First-principles data

We ran HSE06 on orthorhombic Ti2NbAl3 (space group Cmmm) and found that its D(E) averaged from about 0.4 eV below to about 0.4 eV above E_F is 0.469 states/eV per atom.
When Ta substituting for W in hP12-WB2 (space group P63/mmc) (1 in 16) is calculated with TASK, the D(E) averaged from about 0.4 eV below to about 0.4 eV above E_F is 0.229 states/eV per atom.
When substitutional Sn on the Ge site in cubic Cr2CoGe (space group F-43m) (1 in every 8 substituted) is calculated with PBEsol (remark: doubtful), the D(E) averaged from about 0.4 eV below to about 0.4 eV above E_F is 0.956 states/eV per atom, the spin polarization near the Fermi level is 68.00 %, the total spin magnetic moment of the cell is 8.343 μ_B and the maximum site-projected spin moment is 1.714 μ_B.
We ran PBEsol on orthorhombic Mo2CoNiGe2 (space group Pmc2_1) and found that its D(E) averaged from about 0.4 eV below to about 0.4 eV above E_F is 0.894 states/eV per atom and its mixing enthalpy with respect to Pnma MoCoGe and Pnma MoNiGe is 9.391 meV/atom.
When substitutional Sb on the As site in Th3P4-type Pa3As4 (1 in every 16 substituted) is calculated with PBEsol, the D(E) averaged from about 0.4 eV below to about 0.4 eV above E_F is 1.643 states/eV per atom.
We ran HSE06 on rhombohedral Sc8C3N (space group R-3m) and found that its D(E) averaged from about 0.4 eV below to about 0.4 eV above E_F is 0.335 states/eV per atom.
We ran mBEEF on monoclinic Ti5Ta3C4 (space group Cm) and found that its D(E) averaged from about 0.4 eV below to about 0.4 eV above E_F is 0.597 states/eV per atom.
When substitutional Bi on the Se site (site 2 of 8) in triclinic V9Se8 (space group P1) (1 in every 16 substituted) is calculated with PBEsol, the D(E) averaged from about 0.4 eV below to about 0.4 eV above E_F is 0.657 states/eV per atom.
When rhombohedral Co3PdNi3 (space group R3) is calculated with SOGGA, the D(E) averaged from about 0.4 eV below to about 0.4 eV above E_F is 1.184 states/eV per atom, the spin polarization near the Fermi level is -66.31 % and the maximum site-projected spin moment is 1.742 μ_B.
We ran rVV10 on substitutional Sn on the Ge site in cubic Sc4Ge3 (space group I-43d) (16.7% Sn substitution) and found that its D(E) averaged from about 0.4 eV below to about 0.4 eV above E_F is 0.558 states/eV per atom.
We ran LDA on neutral interstitial Zn in rhombohedral Sr2PdZn (space group R3m) (simulation box of 28 atoms) and found that its D(E) averaged from about 0.4 eV below to about 0.4 eV above E_F is 0.557 states/eV per atom.
We ran HSE06 on YCuAs2 (space group C2/m) and found that its D(E) averaged from about 0.4 eV below to about 0.4 eV above E_F is 0.140 states/eV per atom.
We ran r2SCAN+SOC on substitutional Si on the Al site (14-fold site) in tetragonal NpFe4Al8 (space group I4/mmm) (12.5% Si substitution) and found that its D(E) averaged from about 0.4 eV below to about 0.4 eV above E_F is 0.561 states/eV per atom, its total spin magnetic moment of the cell is 9.546 μ_B, its maximum site-projected spin moment is 3.165 μ_B and its largest orbital moment magnitude on any atom is 1.376 μ_B.
When substitutional Ni on the Cu site in cubic LaYPdCu (space group F-43m) (1 in every 8 substituted) is calculated with PBEsol, the D(E) averaged from about 0.4 eV below to about 0.4 eV above E_F is 0.788 states/eV per atom.
When a neutral Se-on-Te antisite (site 1 of 2) in trigonal Nb2SSeTe2 (space group P3m1) (simulation box of 24 atoms) is calculated with r2SCAN-L (remark: doubtful: the cells may differ in a second way, such as a distortion that only some of them made, so their differences needn't come from the stated change), the D(E) averaged from about 0.4 eV below to about 0.4 eV above E_F is 0.636 states/eV per atom.
We ran HSE06 on a neutral missing Al atom in tetragonal ordered ZrIn0.5Al0.5 (space group P4/mmm) (simulation box of 32 atoms) (remark: doubtful: the average over energy may be far from the value at the Fermi level itself, and can even change the other way) and found that its D(E) averaged from about 0.4 eV below to about 0.4 eV above E_F is 0.568 states/eV per atom.
We ran r²SCAN on substitutional Sc on the Ti site in monoclinic HfW2TiSi4 (space group Pm) (1 in every 4 substituted) and found that its D(E) averaged from about 0.4 eV below to about 0.4 eV above E_F is 0.447 states/eV per atom.
We ran r²SCAN on substitutional Sn on the Ga site in cubic RuCoGaGe (space group F-43m) (1 in every 8 substituted) and found that its D(E) averaged from about 0.4 eV below to about 0.4 eV above E_F is 0.530 states/eV per atom.
We ran HSE06 on a neutral interstitial H atom in tetragonal LaYPd2 (space group P4/mmm) (simulation box of 32 atoms) and found that its D(E) averaged from about 0.4 eV below to about 0.4 eV above E_F is 0.608 states/eV per atom.
When a neutral missing Au atom (site 5 of 5) in tetragonal Au12Ag3Ga (space group P4/mmm) (simulation box of 32 atoms) is calculated with OFR2, the D(E) averaged from about 0.4 eV below to about 0.4 eV above E_F is 0.313 states/eV per atom.
We ran r²SCAN on substitutional Ni on the Co site in hexagonal TaCo3 (space group P6_3/mmc) (1 in every 18 substituted) (remark: doubtful: the average over energy may be far from the value at the Fermi level itself, and can even change the other way) and found that its D(E) averaged from about 0.4 eV below to about 0.4 eV above E_F is 0.861 states/eV per atom.
We ran r2SCAN+SOC on substitutional Ca on the Sr site (next to 1 Au and 2 Pd) in tetragonal Sr8Pd5Au (space group I-4) (1 in every 16 substituted) and found that its D(E) averaged from about 0.4 eV below to about 0.4 eV above E_F is 0.462 states/eV per atom.
We ran LDA on a neutral Y-on-In antisite in tetragonal Y2ScInO (space group P4/mmm) (simulation box of 30 atoms) and found that its D(E) averaged from about 0.4 eV below to about 0.4 eV above E_F is 0.800 states/eV per atom.
When substitutional Ge on the Al site in tetragonal La2Ir4AlSn3 (space group P-4m2) (1 in every 4 substituted) is calculated with HSE06, the D(E) averaged from about 0.4 eV below to about 0.4 eV above E_F is 0.485 states/eV per atom.